Simulation summary

formula & system & functional & remark & Fermi-referenced Mo 3d5/2 XPS binding energy calibrated to a single measured peak [eV] & ΔE$_B$(Mo 3d5/2) relative to the substrate line [eV] \\
\hline
Mo(110), with half a layer of O in threefold hollows (2×1) & surface Mo atom (bonded to O and 10 Mo, and to O of the adsorbate; 1.2 Å below the adsorbate-free surface's top heavy atom; one of 2 alike) beside reacted MeSO3H (split into CH3O3S (on Mo) and H (on O)), coverage 0.89 per nm² & RPBE ΔSCF on r2SCAN+rVV10 geometries & its lab check passed, but had no case like this; other products may be lower & 228.02 & 0.13 \\